Calculated properties

When the reaction O-H* + Hf(NMe2)4 → O-Hf(NMe2)3* + HNMe2 (Hf(NMe2)4 = tetrakis(dimethylamido)hafnium) at a full inhibitor layer of hexanethiol (bound by HexSH + OH* → C6H13S* + H2O; 4.2 per nm²), less one molecule per cell, on amorphous HfO2 with 6.7 OH per nm² (1.19 nm² cell, gas at 10 Pa) is calculated with transition-state theory on optB88-vdW//r²SCAN+rVV10 (remark: not checked against measurements; an unconfirmed saddle; one patch of a glass that a learned potential made; the separated products may be too high; with estimated vibrations), the log10 of the net rate per site in s⁻¹, ignoring competing reactions (150 °C) is -9.1, the log10 of the net rate per site in s⁻¹, ignoring competing reactions (250 °C) is -8.7 and the log10 of the net rate per site in s⁻¹, ignoring competing reactions (350 °C) is -8.5.
We ran transition-state theory on ωB97M-V//r²SCAN+rVV10 on the reaction N-H* + Hf(OiPr)4 → N-Hf(OiPr)3* + iPrOH (Hf(OiPr)4 = tetraisopropoxohafnium) on β-Si3N4(0001) slab carrying 6.0 OH and 6.0 NH surface groups per nm² (1.50 nm² slab cell, gas phase at 10 Pa) (remark: r2SCAN+rVV10 missed its lab check on sticking probabilities; a lower path may exist; the slab has a lower form; with estimated vibrations) and found that its log10 of the net rate per site in s⁻¹, ignoring competing reactions (150 °C) is -1.5, its log10 of the net rate per site in s⁻¹, ignoring competing reactions (250 °C) is 0.3, its log10 of the net rate per site in s⁻¹, ignoring competing reactions (350 °C) is -0.5 and its log10 of the net rate per site in s⁻¹, ignoring competing reactions (450 °C) is -1.1.
We ran transition-state theory on rev-vdW-DF2//r²SCAN+rVV10 on the reaction SiH(NMe2)3 → Si(NMe2)3* + H* (SiH(NMe2)3 = tris(dimethylamino)silane) at a full inhibitor layer of (dimethylamino)trimethylsilane (bound by SiMe3(NMe2) → SiC5H14N* + ½ H2; 1.9 per nm²), less one molecule per cell, on clean (0001) facet of Ru (1.57 nm² slab cell, gas phase at 10 Pa) (remark: not checked against measurements; assumes that the H is carried off; with estimated vibrations) and found that its log10 of the net rate per site in s⁻¹, ignoring competing reactions (150 °C) is 4.3, its log10 of the net rate per site in s⁻¹, ignoring competing reactions (250 °C) is 4.3 and its log10 of the net rate per site in s⁻¹, ignoring competing reactions (350 °C) is 4.2.
When the reaction MoO2Cl2 → MoO2Cl* + Cl* at a full inhibitor layer of chlorotrimethylsilane (bound by SiMe3Cl → SiC3H9* + Cl*; 2.0 per nm²), less one molecule per cell, on clean (110) facet of Mo (1.54 nm² slab cell, gas phase at 10 Pa) is calculated with transition-state theory on r²SCAN+rVV10 (remark: not checked against measurements; an upper limit; with estimated vibrations), the log10 of the net rate per site in s⁻¹, ignoring competing reactions (250 °C) is 4.2, the log10 of the net rate per site in s⁻¹, ignoring competing reactions (400 °C) is 4.2 and the log10 of the net rate per site in s⁻¹, ignoring competing reactions (550 °C) is 4.1.
We ran transition-state theory on optB88-vdW//r²SCAN+rVV10 on the reaction O-H* + Hf(MeCp)2Me(OMe) → O-Hf(MeCp)2(OMe)* + CH4 (Hf(MeCp)2Me(OMe) = methoxo(methyl)bis(methylcyclopentadienyl)hafnium) at a full inhibitor layer of trimethoxy(propyl)silane (bound by Si(nPr)(OMe)3 + H* → SiC5H13O2* + CH4O; 2.8 per nm²), less one molecule per cell, on a-SiO2 (4.1 OH/nm²) (1.45 nm² slab cell, gas phase at 10 Pa) (remark: not checked against measurements; a spectator ligand has slipped on or left its metal; an unconfirmed saddle; one patch of a glass that a learned potential made; the separated products may be too high; the slab has a lower form; with estimated vibrations) and found that its log10 of the net rate per site in s⁻¹, ignoring competing reactions (150 °C) is -2.2, its log10 of the net rate per site in s⁻¹, ignoring competing reactions (250 °C) is -2.4 and its log10 of the net rate per site in s⁻¹, ignoring competing reactions (350 °C) is -2.4.
When the reaction MoF6 → MoF5* + F* at a full inhibitor layer of aniline (bound by aniline → C6H6N* + ½ H2; 4.5 per nm²) on bare (100) face of TiN (1.78 nm² slab cell, gas phase at 10 Pa) is calculated with transition-state theory on optB88-vdW//r²SCAN+rVV10 (remark: not checked against measurements; from a constrained structure, not a true saddle; the adsorbed precursor is ionized, so this holds only at about one per cell; the rate leaves out the wait in a deeper state, so may be far too fast; the top may be a constrained point on the way into the layer; with estimated vibrations), the log10 of the net rate per site in s⁻¹, ignoring competing reactions (250 °C) is -4.6, the log10 of the net rate per site in s⁻¹, ignoring competing reactions (400 °C) is -3.4 and the log10 of the net rate per site in s⁻¹, ignoring competing reactions (550 °C) is -2.8.
We ran transition-state theory on rev-vdW-DF2//r²SCAN+rVV10 on the reaction [C2H3O2]* + WCl5 → Cl* + [C2H3O2]WCl4* at a full inhibitor layer of acetic acid (bound by AcOH + OH* → C2H3O2* + H2O; 5.4 per nm²) on amorphous Al2O3 with 7.2 OH per nm² (1.11 nm² cell, gas at 10 Pa) (remark: not checked against measurements; from a constrained structure, not a true saddle; one patch of a glass that a learned potential made; other bonds change too; the product can fall back, so it assumes a further step that takes 1 s; the reference layer relaxed to a lower form; the slab has a lower form; with estimated vibrations) and found that its log10 of the net rate per site in s⁻¹, ignoring competing reactions (250 °C) is -14.3, its log10 of the net rate per site in s⁻¹, ignoring competing reactions (400 °C) is -14.2 and its log10 of the net rate per site in s⁻¹, ignoring competing reactions (550 °C) is -14.2.
We ran transition-state theory on r²SCAN+rVV10 on the reaction [C2F3O2]* + HfCp(NMe2)3 → NMe2* + [C2F3O2]Hf(C5H5)(NMe2)2* (HfCp(NMe2)3 = (cyclopentadienyl)tris(dimethylamido)hafnium) at a full inhibitor layer of CF3COOH (bound by CF3COOH → C2O2F3* + ½ H2; 6.1 per nm²), less one molecule per cell, on clean (111) facet of Cu (1.48 nm² slab cell, gas phase at 10 Pa) (remark: not checked against measurements; from a constrained structure, not a true saddle; the adsorbed precursor is ionized, so this holds only at about one per cell; with estimated vibrations) and found that its log10 of the net rate per site in s⁻¹, ignoring competing reactions (150 °C) is -12.5, its log10 of the net rate per site in s⁻¹, ignoring competing reactions (250 °C) is -10.7 and its log10 of the net rate per site in s⁻¹, ignoring competing reactions (350 °C) is -9.3.